At the r2SCAN level, YMgCo (C2/m) shows an occupation n_4d per Y atom of 2.3, an occupied Y 4d band centre relative to E<sub>F</sub> of -1.55 eV, an occupation n_3d per Co atom of 7.9 and an occupied Co 3d band centre relative to E<sub>F</sub> of -2.17 eV.
At the r2SCAN level, ScTaRu<sub>2</sub> (Fm-3m) shows a compression modulus of 220 GPa.
At the r2SCAN level, K<sub>3</sub>Sb<sub>7</sub>O<sub>9</sub>S<sub>3</sub> (P6<sub>3</sub>) shows an occupation n_2p per O atom of 5.0, a centre of gravity of the occupied O 2p states with respect to the top of the valence band of -4.06 eV, an occupation n_3p per S atom of 4.8 and a centre of gravity of the occupied S 3p states with respect to the top of the valence band of -1.70 eV.
At the r2SCAN+rVV10 level, CdAtBr (P2<sub>1</sub>/m) shows a Cd-site V<sub>zz</sub> of -1.47 ×10²¹ V/m², a η<sub>Q</sub>(Cd) of 0.39, an At-site V<sub>zz</sub> of -10.7 ×10²¹ V/m², a η<sub>Q</sub>(At) of 0.98, a Br-site V<sub>zz</sub> of -6.16 ×10²¹ V/m² and a η<sub>Q</sub>(Br) of 0.46.